Calculated properties

RuSi (space group Pm-3m), interstitial Cl, most stable site, Cl next to 2 Si and 4 Ru by r2SCAN (remark: rough, from a coarse k-mesh) => defect relaxation volume 28.5 Å³
bare Mo(110) surface, isopropanol adsorbed, 1.12 nm² cell by RPBE//r2SCAN+rVV10 (remark: not checked against measurements) => energy change on adsorption of the intact molecule (negative if bound) -0.13 eV
substitutional hydrogen on an oxygen site, H_O, in amorphous indium gallium zinc oxide (In:Ga:Zn = 1:2:1) by HSE06 (relaxed in HSE06) (remark: a learned potential made the glass; not checked against measurements) => std. dev. of ΔE_r per H over sites, vacancy filled from H2 gas, charge 0 when empty and +1 when filled, Fermi level at the conduction band minimum 0.33 eV, std. dev. of ΔE_r per H over sites, vacancy filled from H2 gas, charge +2 when empty and +1 when filled, Fermi level at the conduction band minimum 0.53 eV
W2C (tungsten semicarbide) (space group P-31m), dissolved Co, rich limits set by the pure elements or spontaneous vacancies, ignoring other compounds by r2SCAN (remark: this method missed its lab check; this route is in doubt) => equilibrium activation energy for diffusion by the W vacancy mechanism, relative to its most stable site (W-rich limit) 3.89 eV, Q (V_W mechanism, equilibrium, C-rich, from the most stable site) 3.85 eV
isolated neutral O–Fe diatomic system, lowest electronic state found, head-on collision, by centre-of-mass energy by scalar-relativistic ωB97M-V (remark: not checked against measurements) => distance of closest approach at 1 eV 1.247 Å, distance of closest approach at 3 eV 1.202 Å, distance of closest approach at 10 eV 1.093 Å, distance of closest approach at 30 eV 0.927 Å, distance of closest approach at 100 eV 0.720 Å, distance of closest approach at 300 eV 0.548 Å
gaseous W(NtBu)(NMe2)⁻, triplet, anion of: (tert-butylimido)(dimethylamido)tungsten by B2GP-PLYP-D3(BJ)//ωB97X-D3(BJ) (remark: the singlet is spin-contaminated, so the true gap is probably about twice this; a ground state's spin is unsure) => singlet–triplet splitting ΔE_ST (singlet minus triplet, no ZPE) 0.25 eV
Zn2SnO4 (zinc orthostannate) (space group P4122), Si_Zn center, on the 4c site with 4 O neighbours at a mean 1.99 Å by HSE06 + a hydrogenic model with r2SCAN's band mass (remark: the host's gap may be too narrow) => (2+/+) charge transition level above the VBM 3.22 eV, (2+/+) charge transition level below the CBM 0.11 eV, (+/0) charge transition level above the VBM 3.30 eV, (+/0) charge transition level below the CBM 0.03 eV
gas-phase electron-impact dissociative ionization e + CFCl2 → CFCl⁺ + Cl + 2e by PBE0-D3(BJ)//ωB97X-D3(BJ) (remark: not checked against measurements) => minimum energy thermochemically required for the reaction at 0 K 12.71 eV